DFT results

crystal & symmetry & system & method & remark & result \\
\hline
unsupported 6-cation-layer Hf$_{0.5}$Zr$_{0.5}$O$_2$ (010) slab cleaved from the antipolar Pbca phase & - & indexed on a 10.0 × 5.2 × 5.1 Å cell, Hf and Zr in alternate planes, with 5 H2O taken up on each face per 51 Å² cell & r2SCAN+rVV10 & this method missed its lab check & surface formation energy (mean of both faces, relative to the crystal and free H2O at 0 K) -0.3 J/m2; energy of adsorption on the initially bare film, per H$_2$O (negative when energetically favoured) -1.499 eV \\
freestanding (010)-oriented ZrO$_2$ thin film 6 cation layers thick, cut from the ferroelectric orthorhombic Pca2_1 phase & - & polar axis c, with 1 HCl taken up on each face per 27 Å² cell & HSE06 on r2SCAN+rVV10 geometries & not checked against measurements & surface formation energy (mean of both faces, relative to the crystal and free HCl at 0 K) 0.6 J/m2; ΔE vs. bulk m-phase (P21/c) and free HCl at 0 K 239.4 meV per cation; parent-crystal ΔE vs. bulk monoclinic (P21/c) 62.7 meV per cation; energy of adsorption on the initially bare film, per HCl (negative when energetically favoured) -1.861 eV \\
freestanding (100)-oriented HfO$_2$ thin film 6 cation layers thick, cut from the ferroelectric orthorhombic Pca2_1 phase & - & polar axis c, with 1 H2O taken up on each face per 25 Å² cell & LDA on r2SCAN+rVV10 geometries & the same calculation in r2SCAN+rVV10 missed its lab check & surface formation energy (mean of both faces, relative to the crystal and free H2O at 0 K) 0.3 J/m2; energy of adsorption on the initially bare film, per H$_2$O (negative when energetically favoured) -2.524 eV \\
β-Ga$_2$O$_3$($\bar{2}$01) slab in vacuum (6 cation layers, bulk space group C2/m) & - & indexed on a 12.2 × 3.0 × 5.8 Å cell, at +2% biaxial strain, bare & LDA on r2SCAN+rVV10 geometries & not checked against measurements & surface formation energy (mean of both faces, relative to the equally strained crystal) 1.0 J/m2; energy relative to the bulk β (C2/m) phase without strain 272.3 meV per cation; energy of the equally strained crystal that it was cut from relative to the bulk β (C2/m) phase without strain 37.6 meV per cation; abs(E$_{vac}$(top face) − E$_{vac}$(bottom face)) 0.00 eV \\
6-cation-layer unsupported (001) slab of anatase TiO$_2$ (space group I41/amd) & - & 2×2 cell, with 8 H2O taken up on each face per 57 Å² cell & LDA on r2SCAN+rVV10 geometries & the same calculation in r2SCAN+rVV10 missed its lab check & surface formation energy (mean of both faces, relative to the crystal and free H2O at 0 K) -1.5 J/m2; energy of adsorption on the initially bare film, per H$_2$O (negative when energetically favoured) -1.273 eV \\
freestanding corundum-type Al$_2$O$_3$ (α phase, R$\bar{3}$c) nanosheet with (11$\bar{2}$0) faces and a thickness of 6 cation layers & - & indexed on a 4.8 × 4.8 × 13.0 Å cell, with 2 × (O replaced by 2 F) on each face per 36 Å² cell & r2SCAN+rVV10 & not checked against measurements & surface formation energy (mean of both faces, relative to the crystal and free HF and H2O at 0 K) 0.1 J/m2; energy relative to the bulk α (corundum, R-3c) phase and free HF and H2O at 0 K 14.1 meV per cation; E$_{sub}$ per substitution of 2 F for one O on the pristine slab, using HF and producing H$_2$O (negative when energetically favoured) -2.726 eV; abs(E$_{vac}$(top face) − E$_{vac}$(bottom face)) 0.00 eV; IP − IP_bare (each from the bulk valence band edge and averaged over both faces) 0.81 eV \\
Pt$_2$Si & I4/mmm & (112) surface plane, axes: 4.0 × 4.0 × 6.0 Å & r2SCAN+rVV10//rev-vdW-DF2 & not checked against measurements & surface formation energy 1.8 J/m2 \\
free-standing wurtzite (P6_3mc) AlN(10$\bar{1}$0) slab with 6 cation layers & - & 2×1 cell, with 1 NH3 taken up on each face per 31 Å² cell & r2SCAN on r2SCAN+rVV10 geometries & not checked against measurements & surface formation energy (mean of both faces, relative to the crystal and free NH3 at 0 K) 1.1 J/m2; energy above the bulk hexagonal wurtzite phase (P63mc) plus free NH$_3$ at 0 K 182.6 meV per cation; energy of adsorption on the initially bare film, per NH$_3$ (negative when energetically favoured) -2.519 eV \\